{"compound": "ZrTiZnGa", "space_group": "I-4m2", "system": "(001)-plane biaxial strain: -3.6%", "method": "PBEsol+DMFT", "largest paramagnetic-state d-shell local moment at long times [μ_B]": 0.288, "largest equal-time local magnetic moment of any d shell [μ_B]": 1.674, "ratio of the quasiparticle effective mass to the band mass": 1.170}
{"compound": "fcc Fe", "space_group": "Fm-3m", "system": "-0.5% uniaxial strain along [110]", "method": "PBEsol+DMFT", "largest paramagnetic-state d-shell local moment at long times [μ_B]": 1.798, "largest equal-time local magnetic moment of any d shell [μ_B]": 2.411, "ratio of the quasiparticle effective mass to the band mass": 4.491}
{"compound": "Co5Fe", "space_group": "Cmmm", "system": "at the lattice parameters of Cu5Fe", "method": "PBEsol+DMFT", "largest paramagnetic-state d-shell local moment at long times [μ_B]": 2.315, "largest equal-time local magnetic moment of any d shell [μ_B]": 2.648}
{"compound": "HfFe4Zr", "space_group": "F-43m", "system": "-1% uniaxial strain along [001]", "method": "PBEsol+DMFT", "largest paramagnetic-state d-shell local moment at long times [μ_B]": 0.757, "largest equal-time local magnetic moment of any d shell [μ_B]": 1.940, "ratio of the quasiparticle effective mass to the band mass": 1.901}
{"compound": "MnS2", "space_group": "Fmm2", "method": "PBEsol+DMFT", "largest paramagnetic-state d-shell local moment at long times [μ_B]": 1.380, "largest equal-time local magnetic moment of any d shell [μ_B]": 2.287, "ratio of the quasiparticle effective mass to the band mass": 3.076}
{"compound": "Co3Ni4", "space_group": "R3", "system": "+4.5% shear strain between [1-100] and [0001]", "method": "PBEsol+DMFT", "largest paramagnetic-state d-shell local moment at long times [μ_B]": 0.989, "largest equal-time local magnetic moment of any d shell [μ_B]": 1.666, "ratio of the quasiparticle effective mass to the band mass": 2.393}
{"compound": "MnCo2InN", "space_group": "P4/mmm", "method": "PBEsol+DMFT", "largest paramagnetic-state d-shell local moment at long times [μ_B]": 2.668, "largest equal-time local magnetic moment of any d shell [μ_B]": 3.037}
{"compound": "NbMoGa6", "space_group": "P4/mmm", "method": "PBEsol+DMFT", "largest paramagnetic-state d-shell local moment at long times [μ_B]": 0.556, "largest equal-time local magnetic moment of any d shell [μ_B]": 1.808, "ratio of the quasiparticle effective mass to the band mass": 1.615}
{"compound": "MnFe3Co3Pt", "space_group": "P4mm", "method": "PBEsol+DMFT", "remark": "not the ground state", "largest paramagnetic-state d-shell local moment at long times [μ_B]": 3.240, "largest equal-time local magnetic moment of any d shell [μ_B]": 3.484}
{"compound": "VCu2Ge", "space_group": "I4/mmm", "system": "-1% uniaxial strain along [110]", "method": "PBEsol+DMFT", "largest paramagnetic-state d-shell local moment at long times [μ_B]": 1.119, "largest equal-time local magnetic moment of any d shell [μ_B]": 2.196, "ratio of the quasiparticle effective mass to the band mass": 1.988}
{"compound": "MnFePtPd", "space_group": "Imm2", "system": "at the lattice parameters of MnFePtNi", "method": "PBEsol+DMFT", "largest paramagnetic-state d-shell local moment at long times [μ_B]": 3.116, "largest equal-time local magnetic moment of any d shell [μ_B]": 3.393}
{"compound": "NiSc2S4", "space_group": "Fd-3m", "method": "PBEsol+DMFT", "remark": "not the ground state", "largest paramagnetic-state d-shell local moment at long times [μ_B]": 0.893, "largest equal-time local magnetic moment of any d shell [μ_B]": 1.243, "ratio of the quasiparticle effective mass to the band mass": 2.179}
{"compound": "Co8Pt", "space_group": "I4/mmm", "system": "on the lattice of Co8Ni", "method": "PBEsol+DMFT", "largest paramagnetic-state d-shell local moment at long times [μ_B]": 0.695, "largest equal-time local magnetic moment of any d shell [μ_B]": 1.601, "ratio of the quasiparticle effective mass to the band mass": 2.077}
{"compound": "BaLaTi2O6", "space_group": "P4/mmm", "system": "at 10 GPa", "method": "PBEsol+DMFT", "largest paramagnetic-state d-shell local moment at long times [μ_B]": 0.161, "largest equal-time local magnetic moment of any d shell [μ_B]": 1.260, "ratio of the quasiparticle effective mass to the band mass": 1.346}
{"compound": "HfFe4Al8", "space_group": "I4/mmm", "system": "at 2.5 GPa", "method": "PBEsol+DMFT", "largest paramagnetic-state d-shell local moment at long times [μ_B]": 0.853, "largest equal-time local magnetic moment of any d shell [μ_B]": 1.836, "ratio of the quasiparticle effective mass to the band mass": 2.341}
{"compound": "Mn4FeCoAl6", "space_group": "Amm2", "method": "PBEsol+DMFT", "largest paramagnetic-state d-shell local moment at long times [μ_B]": 1.954, "largest equal-time local magnetic moment of any d shell [μ_B]": 2.552}
{"compound": "Ba2RuCdO6", "space_group": "Fm-3m", "system": "at the lattice parameters of Ba2RuZnO6", "method": "PBEsol+DMFT", "largest paramagnetic-state d-shell local moment at long times [μ_B]": 1.427, "largest equal-time local magnetic moment of any d shell [μ_B]": 2.087, "ratio of the quasiparticle effective mass to the band mass": 2.213}
{"compound": "Ta3NbFe4Co4Ga4", "space_group": "P-43m", "system": "(111)-plane biaxial strain: -3%", "method": "PBEsol+DMFT", "largest paramagnetic-state d-shell local moment at long times [μ_B]": 0.514, "largest equal-time local magnetic moment of any d shell [μ_B]": 1.719, "ratio of the quasiparticle effective mass to the band mass": 1.725}
{"compound": "Co2NiPt3", "space_group": "P3m1", "method": "PBEsol+DMFT", "largest paramagnetic-state d-shell local moment at long times [μ_B]": 1.526, "largest equal-time local magnetic moment of any d shell [μ_B]": 1.886, "ratio of the quasiparticle effective mass to the band mass": 3.088}
{"compound": "LaFeIrAsP", "space_group": "C222", "method": "PBEsol+DMFT", "largest paramagnetic-state d-shell local moment at long times [μ_B]": 0.290, "largest equal-time local magnetic moment of any d shell [μ_B]": 1.739, "ratio of the quasiparticle effective mass to the band mass": 1.208}
{"compound": "Heusler ZrCo2Al", "method": "PBEsol+DMFT", "largest paramagnetic-state d-shell local moment at long times [μ_B]": 0.379, "largest equal-time local magnetic moment of any d shell [μ_B]": 1.431, "ratio of the quasiparticle effective mass to the band mass": 1.723}
{"compound": "CrCo3Te4", "space_group": "P-43m", "method": "PBEsol+DMFT", "largest paramagnetic-state d-shell local moment at long times [μ_B]": 1.436, "largest equal-time local magnetic moment of any d shell [μ_B]": 2.514, "ratio of the quasiparticle effective mass to the band mass": 2.053}
{"compound": "YRuPO", "space_group": "P4/nmm", "system": "(001)-plane biaxial strain: +1%", "method": "PBEsol+DMFT", "largest paramagnetic-state d-shell local moment at long times [μ_B]": 0.076, "largest equal-time local magnetic moment of any d shell [μ_B]": 1.443, "ratio of the quasiparticle effective mass to the band mass": 1.084}
{"compound": "rhombohedral perovskite LaCuO3", "system": "-1% uniaxial deformation along [11-20]", "method": "PBEsol+DMFT", "largest paramagnetic-state d-shell local moment at long times [μ_B]": 0.111, "largest equal-time local magnetic moment of any d shell [μ_B]": 0.942, "ratio of the quasiparticle effective mass to the band mass": 1.325}